According to r²SCAN+rVV10, a neutral Al interstitial in LaMn2Al2C (space group P4/mmm) (24-atom cell) has a N(E) within ~0.4 eV of E<sub>F</sub> of 0.513 states/eV per atom, a spin polarisation in the vicinity of the Fermi level of 1.10 %, a total spin moment m<sub>s</sub> of the cell of 18.16 μB and a maximum local spin moment of 2.843 μB.
According to PBEsol, Vac<sub>Rh</sub>[0] in ordered W<sub>0.5</sub>Mo<sub>0.5</sub>Rh (space group I4/mmm, #139) (32-atom cell) has a N(E) within ~0.4 eV of E<sub>F</sub> of 0.679 states/eV per atom.
At the OFR2 level, Vac<sub>Sr</sub>[0] in ordered Ba<sub>0.75</sub>Sr<sub>0.25</sub>Au (space group Im-3m, #229) (32-atom cell) shows a N(E) within ~0.4 eV of E<sub>F</sub> of 0.724 states/eV per atom.
According to LDA, Rh<sub>Co</sub>[0] in Co1 Rh1 Ti4 (space group P4/mmm, #123) (24-atom cell) has a N(E) within ~0.4 eV of E<sub>F</sub> of 0.780 states/eV per atom.
At the r2SCAN level, Vac<sub>Ga</sub>[0] in Al5 Ga1 (space group P-3m1, #164) (24-atom cell) shows a N(E) within ~0.4 eV of E<sub>F</sub> of 0.368 states/eV per atom.
At the PBEsol level, Vac<sub>Ir</sub>[0] (site 2 of 3) in Ir3 Ti4 (space group P-1, #2) (28-atom cell) shows a N(E) within ~0.4 eV of E<sub>F</sub> of 0.795 states/eV per atom.
At the PBEsol level, a neutral Ge-on-Cu antisite (4-fold site) in Y2Cu3GaGe4 (space group P-4m2) (30-atom cell) shows a N(E) within ~0.4 eV of E<sub>F</sub> of 0.339 states/eV per atom.
According to HSE03, F<sub>S</sub> in ordered Ti<sub>2</sub>CS<sub>0.5</sub>Se<sub>0.5</sub> (space group P-6m2, #187) (1 in 4) has a N(E) within ~0.4 eV of E<sub>F</sub> of 0.317 states/eV per atom.
According to r2SCAN, Sn<sub>Cu</sub> (site 2 of 2) in Cu3 Sb1 Se4 (space group I-42m, #121) (1 in 12) has a N(E) within ~0.4 eV of E<sub>F</sub> of 0.390 states/eV per atom.
At the LDA level, Pt<sub>Pd</sub> (site 1 of 3) in Ca2 Ga3 Pd4 Si1 (space group P-4m2, #115) (25% Pt) shows a N(E) within ~0.4 eV of E<sub>F</sub> of 0.492 states/eV per atom.
At the PBEsol level, In<sub>Si</sub> (10-fold site) in Si3 Ta5 (space group Fmmm, #69) (1 in 12) shows a N(E) within ~0.4 eV of E<sub>F</sub> of 0.344 states/eV per atom.
At the PBEsol level, Fe<sub>Ir</sub> in Ca2 Ir1 Ru1 Sn4 (space group Amm2, #38) (1 in 4) shows a N(E) within ~0.4 eV of E<sub>F</sub> of 0.523 states/eV per atom, a spin polarisation in the vicinity of the Fermi level of -10.99 %, a total spin moment m<sub>s</sub> of the cell of 1.213 μB and a maximum local spin moment of 1.488 μB.
According to HISS, Al1 Ga3 Ni3 Pd1 (space group R3, #146) has a N(E) within ~0.4 eV of E<sub>F</sub> of 0.246 states/eV per atom.
According to LDA, NiAgAl2 (space group P4/mmm) has a N(E) within ~0.4 eV of E<sub>F</sub> of 0.270 states/eV per atom.
According to PBEsol, Vac<sub>Al</sub>[0] (next to 10 Al and 2 Cu) in Al7 Cu1 (space group Fm-3m, #225) (64-atom cell) has a N(E) within ~0.4 eV of E<sub>F</sub> of 0.397 states/eV per atom.
At the r2SCAN level, Cu2 Ir1 Mg3 (space group P-3m1, #164) shows a N(E) within ~0.4 eV of E<sub>F</sub> of 0.324 states/eV per atom.
At the r²SCAN-L level, Vac<sub>Tl</sub>[0] (site 1 of 2) in Mg2 Tl1 (space group P31m, #157) (54-atom cell) shows a N(E) within ~0.4 eV of E<sub>F</sub> of 0.389 states/eV per atom.
At the HSE06 level, a neutral vanadium-on-tungsten antisite defect in C4 Ti2 V1 W1 (space group R-3m, #166) (32-atom cell) shows a N(E) within ~0.4 eV of E<sub>F</sub> of 0.306 states/eV per atom.
According to PBEsol, Ag1 Al1 Fe1 Ga1 Rh4 (space group I-4m2, #119) has a N(E) within ~0.4 eV of E<sub>F</sub> of 0.609 states/eV per atom, a spin polarisation in the vicinity of the Fermi level of -4.90 %, a VRH shear modulus G of 73.93 GPa, a Young's modulus (Voigt–Reuss–Hill average) of 198.4 GPa, a Γ-point frequency of the computational cell's topmost phonon branch of 328.3 1/cm and a maximum local spin moment of 3.199 μB.
At the r2SCAN level, As2 In5 N2 P1 (space group Imm2, #44) shows a N(E) within ~0.4 eV of E<sub>F</sub> of 0.033 states/eV per atom.
According to LDA, ordered LaZnSi<sub>0.25</sub>Ge<sub>0.75</sub> (space group Imm2, #44) has a N(E) within ~0.4 eV of E<sub>F</sub> of 0.579 states/eV per atom.
At the PBEsol level, Mn2 Pd4 Sb1 Sn1 (space group R-3m, #166) shows a N(E) within ~0.4 eV of E<sub>F</sub> of 0.483 states/eV per atom, a spin polarisation in the vicinity of the Fermi level of -14.80 % and a maximum local spin moment of 3.972 μB.
According to HSE06, Ir1 O5 W1 (space group Amm2, #38) has a N(E) within ~0.4 eV of E<sub>F</sub> of 0.194 states/eV per atom.
At the r2SCAN level, Vac<sub>Pd</sub>[0] in Fe5 Ni1 Pd1 Pt1 (space group Pmm2, #25) (32-atom cell) shows a N(E) within ~0.4 eV of E<sub>F</sub> of 0.699 states/eV per atom, a spin polarisation in the vicinity of the Fermi level of -63.98 %, a total spin moment m<sub>s</sub> of the cell of 65.17 μB and a maximum local spin moment of 3.159 μB.